Computed values

Crystal  System  Functional  Remark  Defect level (0/-1) above EV of 4H-SiC [eV]  Energy of the 4H-SiC CBM above the 0/-1 transition level [eV]  0/-1 CTL referenced to the VBM of amorphous SiO₂ [eV]  Depth of the (0/-1) defect level below the conduction band edge of amorphous SiO₂ [eV]  Defect level (-1/-2) above EV of 4H-SiC [eV]  Energy of the 4H-SiC CBM above the -1/-2 transition level [eV]
one Si atom replacing C in the vicinity of the SiO₂/4H-SiC(11̄00) interface  a-SiO₂ side, 0.2 Å from interface 1, local coordination 1 O + 3 Si  hybrid DFT (HSE06)  one site in one model; one charge is only metastable; this method missed its lab check  3.64  -0.50  5.79  1.68  4.00  -0.86